Simulation summary

Compound & Space group & System & experiment & Functional & Remark & Formation energy [eV per atom] \\
\hline
MoPt2-type VNi$_2$ & - & - & - & LDA & - & -0.28 \\
Ge$_2$TeSe & Pmc2$_1$ & - & - & vdW-DF-cx & doubtful: it includes the strain energy of another functional's geometry & -0.17 \\
Al2GaInO6 & Cm & - & - & MACE-MPA-0 (machine-learned potential) & - & -2.38 \\
Pb$_2$ZrSnO$_6$ & P4mm & - & - & LDA & - & -2.29 \\
GaBNAs & Pmn2$_1$ & - & - & PBEsol & - & -0.30 \\
ZrPtSe4 & P2/m & sheet, 1 layer & - & LDA & doubtful: it includes the strain energy of another functional's geometry & -0.70 \\
AlSi$_2$TaO$_8$ & I$\bar{4}$m2 & - & - & PBE & doubtful: it includes the strain energy of another functional's geometry & -2.68 \\
w-InN & - & - & formation enthalpy -4.8 kcal/mol (298 K) & PBE & - & 0.08 \\